{"formula": "BaSr", "sg": "Fd-3m", "xc": "MS1", "density of states within about 0.2 eV of the Fermi level [states/eV per atom]": 1.585, "mean Fermi velocity [10⁵ m/s]": 2.376}
{"formula": "Sc2NiIn2Sn4", "sg": "Cmmm", "xc": "N12", "density of states within about 0.2 eV of the Fermi level [states/eV per atom]": 0.556}
{"formula": "Cu5Al2Si", "sg": "I4/mmm", "case": "(100) surface, 7.5 Å thick film", "xc": "GGA-PBEsol", "remark": "doubtful: the cells may differ in a second way, such as a distortion that only some of them made, so their differences needn't come from the stated change", "density of states within about 0.2 eV of the Fermi level [states/eV per atom]": 0.280}
{"formula": "Sc3Ru2Co", "case": "(110) film, parent-cubic {110} orientation, thickness of about 9 Å, with replacement of the outermost cobalt by magnesium", "xc": "GGA-PBEsol", "density of states within about 0.2 eV of the Fermi level [states/eV per atom]": 0.832}
{"formula": "NbPtCu", "case": "(11-20) film, thickness ~9 Å, Mn replacing the outermost Cu atoms", "xc": "r²SCAN", "density of states within about 0.2 eV of the Fermi level [states/eV per atom]": 0.823, "spin polarisation near the Fermi level [%]": -3.20, "largest spin moment on one atom [μB]": 4.012}
{"formula": "Mg6AgAl", "sg": "I4/mmm", "case": "(100) surface, 4.5 Å thick film", "xc": "r²SCAN", "remark": "doubtful", "density of states within about 0.2 eV of the Fermi level [states/eV per atom]": 0.498}
{"formula": "V3SiC", "sg": "Cmcm", "case": "(110) surface, 8.6 Å thick film", "xc": "HSE", "density of states within about 0.2 eV of the Fermi level [states/eV per atom]": 0.422}
{"formula": "Hf4Fe", "sg": "I4/m", "case": "(100) surface, 11.5 Å thick film", "xc": "HISS", "density of states within about 0.2 eV of the Fermi level [states/eV per atom]": 0.593, "spin polarisation near the Fermi level [%]": 14.80, "largest spin moment on one atom [μB]": 2.459}
{"formula": "Ca2Ir2In", "sg": "P4/mbm", "case": "(100) surface, 13.7 Å thick film", "xc": "GGA-PBEsol", "density of states within about 0.2 eV of the Fermi level [states/eV per atom]": 0.501}
{"formula": "Ta2MnFe", "sg": "P4/mmm", "xc": "GGA-PBEsol", "density of states within about 0.2 eV of the Fermi level [states/eV per atom]": 0.657, "mean Fermi velocity [10⁵ m/s]": 3.692, "spin polarisation near the Fermi level [%]": 57.99, "shear modulus (Hill average) [GPa]": 93.37, "Young's modulus (Hill average) [GPa]": 249.2, "elastic constant C11 [GPa]": 420.8}
{"formula": "Sc5Cu4Al", "sg": "P4/mmm", "case": "(101) surface, 12.6 Å thick film", "xc": "r²SCAN", "remark": "doubtful", "density of states within about 0.2 eV of the Fermi level [states/eV per atom]": 0.721}
{"formula": "LaCoPdP2", "sg": "P4/nmm", "case": "(110) surface, 4.1 Å thick film", "xc": "r²SCAN", "density of states within about 0.2 eV of the Fermi level [states/eV per atom]": 0.457}
{"formula": "BaSr4Ca8", "sg": "C2/m", "case": "(110) surface, 5.2 Å thick film", "xc": "r²SCAN", "density of states within about 0.2 eV of the Fermi level [states/eV per atom]": 1.344}
{"formula": "La2PtPd2", "sg": "Immm", "case": "(100) surface, 12.4 Å thick film", "xc": "r2SCAN+SOC", "remark": "doubtful", "density of states within about 0.2 eV of the Fermi level [states/eV per atom]": 0.541}
{"formula": "VRu3", "sg": "P63/mmc", "case": "(10-10) surface, 4.7 Å thick film", "xc": "HISS", "density of states within about 0.2 eV of the Fermi level [states/eV per atom]": 0.654}
{"formula": "Zr3Ag5", "sg": "P4/mmm", "case": "(110) surface, 7.1 Å thick film", "xc": "HSE", "density of states within about 0.2 eV of the Fermi level [states/eV per atom]": 0.458}